Simulation summary

| crystal | case | theory | remark | core-level C 1s binding energy (from the vacuum level of the adsorbate-free surface, calibrated to one measured line) [eV] |
|---|---|---|---|---|
| amorphous Al2O3 with 7.2 OH per nm² | C atom (bonded to 3 H and O; one of 4 alike) of intact adsorbed Ti(OMe)4, coverage 0.90 per nm² | PBEsol ΔSCF on r2SCAN+rVV10 geometries | its lab check passed, but had no case like this; one small patch, and a learned potential made the glass; the surface is metastable, as it has a lower form | 291.77 |